Computed values

When rhombohedral Te2As2S (R-3m, No. 166) (pressurized to 1 GPa) is calculated with rev-vdW-DF2, the ΔV/V0 is -2.564 %.
We ran optB88-vdW on trigonal Sn2GeS2Se4 (P3m1, No. 156) and found that its E_f is -0.3 eV atom⁻¹.
When Au2SiSe3 (Cmc21) is calculated with LAK (remark: doubtful: it includes the strain energy of another functional's geometry), the E_f is -0.3 eV atom⁻¹.
We ran vdW-DF-C09 on monoclinic SnHfNb2S8 (P2/m, No. 10) and found that its N(E) within ~0.4 eV of EF is 0.409 states/eV per atom.
When tetragonal SrNb2Cu2 (I4/mmm, No. 139) (fixed SrNb2Ir2 cell) is calculated with r²SCAN, the ⟨dNN⟩ is 2.705 angstrom and the mean bond length between the Cu site and its 5 nearest neighbours is 2.612 angstrom.
When trigonal Pb3Sn3S4Se2 (P3m1, No. 156) (+2% axial strain along [0001] at fixed cross-section) is calculated with N12, the calculated minimum direct band gap is 0.388 eV.
We ran GGA-PBEsol on tetragonal SnC (P4_2/mnm, No. 136) (+0.5% axial strain in the [001] direction) (remark: without LO-TO splitting) and found that its maximum zone-center phonon frequency (no LO-TO splitting) is 679 1/cm.
We ran DFT-LDA on In4PAsSb2 (Pmm2) (remark: doubtful: it includes the strain energy of another functional's geometry) and found that its E_f is -0.1 eV atom⁻¹.
When tetragonal Ba2Ca6ZnAg3 (I4mm, No. 107) is calculated with HSE, the E_f is -0.1 eV atom⁻¹.
We ran GGA-PBEsol on trigonal SrInGeH (P3m1, No. 156) and found that its polycrystalline shear modulus in the Voigt-Reuss-Hill approximation is 33.73 GPa, its polycrystalline Young's modulus (Hill) is 81.34 GPa, its elastic modulus C11 is 119.1 GPa, its elastic modulus C12 is 35.29 GPa and its elastic modulus C13 is 22.04 GPa.
We ran GGA-PBEsol on hexagonal Zr3AgAl3Si2 (P-62m, No. 189) (remark: without LO-TO splitting) and found that its maximum zone-center phonon frequency (no LO-TO splitting) is 357 1/cm.
When trigonal SnSi5C6 (P31m, No. 157) is calculated with HISS, the calculated VBM–CBM gap is 3.8 eV.